Calculated properties

Compound, Symmetry, Case, Method, Remark, Result
ScHfSb, P4/nmm, -, PBEsol, -, calculated band gap Eg 0.0 eV
Ti₂NiB₂ (titanium nickel boride), No. 65, -, AM05, -, density of states N(E) averaged over approximately EF ± 0.2 eV 0.655 states/eV per atom
Sr₂AlO₃H, No. 107, -, SevenNet-0 (machine-learned potential), -, lowest optical-branch frequency at the BZ center (negative for an imaginary mode) 107.4 cm^-1
Ba₂SnMnO₆ (barium tin manganese oxide), No. 225, -, PBEsol, not the ground state, V/N 13 Å³/atom
AlGaSb2, P3m1, 3 + 3 superlattice, r²SCAN, -, "lattice thermal conductivity at 300 K, averaged over x, y and z 33.91 W/m-K; phonon thermal conductivity κph in the plane normal to c at 300 K 38.21 W/m-K; κph ∥ c at 300 K 25.32 W/m-K; isotropic average of the lattice thermal conductivity tensor at 300 K in the absence of isotopic disorder 34.63 W/m-K"
Pd₅SnSe₂ (palladium tin selenide), No. 139, under biaxial strain of -1.5% in the (001) plane, rev-vdW-DF2, -, density of states N(E) averaged over approximately EF ± 0.2 eV 0.358 states/eV per atom
intermetallic Mg₅Sc₃, No. 139, -, PET-OMAD-S (machine-learned potential), -, heat of formation 0.0 eV per atom
Ti3HfAl2C2, P3m1, -, r2SCAN+D3(BJ)-ATM+SOC, -, density of states N(E) averaged over approximately EF ± 0.2 eV 0.318 states/eV per atom
Y₂SbO₂, No. 139, -, r²SCAN, -, lowest optical-branch frequency at the BZ center (negative for an imaginary mode) 67.75 cm^-1
HfZrB4, P6/mmm, -, TPSS, doubtful: it includes the strain energy of another functional's geometry, heat of formation -1.1 eV per atom
LiSnAs (lithium tin arsenide), No. 186, -, SCAN, -, density of states N(E) averaged over approximately EF ± 0.2 eV 0.228 states/eV per atom
CsLiCdSe2, I-4m2, -, PBEsol, -, lowest optical-branch frequency at the BZ center (negative for an imaginary mode) 49.92 cm^-1; mean high-frequency relative permittivity 5.373; long-wavelength refractive index n∞ averaged over polarisation directions 2.318